Calculated properties

compound, system, functional, remark, result
perovskite polymorph of KTaO3, "biaxially strained (001) film, ε = +1%, Amm2 structure, pseudocubic axes a_pc ≤ b_pc", DFT (LDA), "not checked against measurements; the cell is polar, so this may be a frozen ferroelectric's response; the soft mode is very sensitive to the pseudopotentials", ionic polarization from formal charges 7.6 μC/cm²
"Na–Pb pair (neutral atoms, isolated)", "classical trajectories on the repulsive branch of the lowest potential curve found, at the stated c.m. energy", scalar-relativistic r²SCAN, not checked against measurements, momentum-transfer cross section (at 100 eV) 3.97 Å²; momentum-transfer cross section (at 300 eV) 2.41 Å²; momentum-transfer cross section (at 1000 eV) 1.22 Å²; momentum-transfer cross section (at 3000 eV) 0.605 Å²
gas-phase dissociative ionization e⁻ + Co(CO)(NO)(SMe2) → Co(CO)(SMe2)⁺ + NO + 2 e⁻, -, PBE0-D3(BJ)//ωB97X-D3(BJ), not checked against measurements, thermochemical threshold energy at 0 K 7.68 eV
isolated Cu atom dissolved in a-SiOₓ of composition x = 1.5, "in charge state +1, mean value across supercells", r²SCAN+rVV10 on r²SCAN geometries, not checked against measurements; the glass is a bond-switching model, barrier to migrate 10 Å from its lowest site 0.81 eV